Simulation summary

| Compound | System | Method | Remark | Cl-Si bond length within the adsorbate [Å] |
|---|---|---|---|---|
| SiCl4 adsorbed on Si-terminated NiSi2(111) precovered with 8.7 Cl per nm² | 1.15 nm² cell | rev-vdW-DF2 | the surface itself rearranges | 2.04 |